{"compound": "antiperovskite La3InO", "space_group": "Pm-3m", "system": "at 1.5 GPa", "method": "r²SCAN+SOC", "volume [Å³/atom]": 25.8}
{"compound": "Be2PN3", "space_group": "Cmc21, no. 36", "method": "DFT-PBEsol", "volume [Å³/atom]": 7.8}
{"compound": "MgCdZn2Se2S2", "space_group": "C2, no. 5", "system": "(001) plane strained biaxially by -2.25%", "method": "MACE-MPA-0 (machine-learned potential)", "energy relative to the unstrained cell [meV/atom]": 5.791, "mean in-plane stress, positive in tension [GPa]": -1.721}
{"compound": "MnS2", "space_group": "R-3m, no. 166", "method": "TM", "largest spin moment on one atom [μB]": 2.956, "measured": "MnS2 (pyrite, Pa-3): ordered moment = 5 μB (for Mn)"}